DFT results

crystal, method, remark, result
intergranular copper diffusion along the Σ3(111)[1-10] symmetrical tilt boundary in fcc iridium, RPBE, the same calculation in r2SCAN missed its lab check, "Q ∥ [1-10] (incl. any defect formation) 3.25 eV; Q ∥ [11-2] (incl. any defect formation) 3.25 eV; minimum activation energy over directions, referenced to bulk diffusion -0.56 eV; effective boundary activation energy with segregation, Qgb + E_seg, minus the bulk activation energy (lowest-Q direction) -0.76 eV"
Ir diffusion along the Σ5 (310)[001] symmetric tilt grain boundary in fcc Rh, RPBE, the same calculation in r2SCAN missed its lab check; may depend on the cell's width, "Q ∥ [1-30] (incl. any defect formation) 1.51 eV; minimum activation energy over directions, referenced to bulk diffusion -2.42 eV; effective boundary activation energy with segregation, Qgb + E_seg, minus the bulk activation energy (lowest-Q direction) -2.46 eV"
Si diffusion along the Σ13 (431)[-111] symmetric tilt grain boundary in bcc W, r²SCAN, this method missed its lab check, "Q ∥ [-111] (incl. any defect formation) 1.58 eV; Q ∥ [2-57] (incl. any defect formation) 3.91 eV; minimum activation energy over directions, referenced to bulk diffusion -3.67 eV; effective boundary activation energy with segregation, Qgb + E_seg, minus the bulk activation energy (lowest-Q direction) -4.88 eV"
Ti diffusion along the Σ5(210)[001] STGB in fcc Cu, RPBE, the same calculation in r2SCAN missed its lab check, Q ∥ [001] (incl. any defect formation) 0.85 eV; Q ∥ [1-20] (incl. any defect formation) 1.32 eV
H diffusion along the Σ7 (321)[-111] symmetric tilt grain boundary in bcc Mo, GGA-PBEsol, the same calculation in r2SCAN missed its lab check, "Q ∥ [-111] (incl. any defect formation) 0.19 eV; Q ∥ [1-45] (incl. any defect formation) 1.01 eV; minimum activation energy over directions, referenced to bulk diffusion 0.02 eV; effective boundary activation energy with segregation, Qgb + E_seg, minus the bulk activation energy (lowest-Q direction) -0.79 eV"